formula  symmetry  functional  formation enthalpy [eV/atom]
cubic Ba$_{2}$GdRuO$_{6}$  Fm$\bar{3}$m, no. 225  DFT (r2SCAN)  -2.71
orthorhombic W$_{6}$B  Cmcm, no. 63  DFT (r2SCAN)  -0.10
trigonal HfZnP  P3m1, no. 156  r²SCAN+rVV10  -0.91
orthorhombic MnGeBO$_{5}$  Pnma, no. 62  r²SCAN+U  -2.13
CaCuNiTe3  P1  DFT (r2SCAN)  -0.70
Cu4PdO5  P42/m  hybrid DFT (HSE06)  -0.69
trigonal BaMnFe$_{4}$O$_{8}$  P31c, no. 159  r²SCAN+U  -1.95
Hf2GeO6  P-1  DFT (r2SCAN)  -3.13